At the r²SCAN level, Heusler Co2HfSn (Fm-3m) shows an average Co vibrational frequency ωav of 187 1/cm, an average Hf vibrational frequency ωav of 134 1/cm and an average Sn vibrational frequency ωav of 156 1/cm.
According to r2SCAN+U, MnSc2TeO8 (Cmmm) has an average Mn vibrational frequency ωav of 320 1/cm, an average Sc vibrational frequency ωav of 286 1/cm, an average Te vibrational frequency ωav of 252 1/cm and an average O vibrational frequency ωav of 458 1/cm.